Calculated properties

DD-r2SCANH with spin-orbit coupling gives MoLuO4Cl (P-1, triclinic) an excess of the smallest direct bandgap over the fundamental bandgap at the DD-r2SCANH level of 0.29 eV.
r²SCAN gives the (10-10) surface of Ba2Pt2H (P-6m2) a surface energy of 0.55 J/m^2.
r²SCAN gives Sc5Si6 (Cmmm, orthorhombic) a calculated electronic band gap of 0.00 eV.
r²SCAN predicts that GeWO4 (P213, cubic) has a net magnetization of 0.00 Bohr magnetons per atom.
HSE06+D3 predicts that SnGeO3 (R-3, rhombohedral) has a calculated electronic band gap of 2.60 eV.
r2SCAN+rVV10 predicts that YBaLiTe3 (Cmcm, orthorhombic) has a density of 5.33 g/cc and a cohesion energy of 4.36 eV atom⁻¹.
r2SCAN+rVV10 gives PdCd2F6 (Cmce, orthorhombic) a net magnetization of 0.00 Bohr magnetons per atom.
PBE predicts that a (10-10)-oriented surface of C14 Laves phase Tc2Sc (P63/mmc, hexagonal) has a WF of 3.67 eV.
r2SCAN+rVV10 predicts that NbOCl2F (P-1) has a density of 3.08 g/cc, an E_hull (compound itself excluded from the hull) of -2 meV/atom and a cohesion energy of 5.04 eV atom⁻¹.
VASP (PBE) predicts that a 20-micrometre-thick layer of 4H B4AsP3 containing 7 × 10¹⁵ dopant atoms per cubic centimetre has a breakdown voltage VB of 523 V, an E_crit of 1.16 MV/cm and a field required for an electron-initiated impact ionization coefficient of 10⁴/cm of 1.38 MV/cm.
r²SCAN gives Ca5Sb3F (Pnma, orthorhombic) an E_f of -1.78 eV atom⁻¹.
r2SCAN+rVV10 gives a (01-12)-oriented surface of ordered Hg0.5Zn0.5O (R-3m, rhombohedral) a surface energy of 0.58 J/m^2.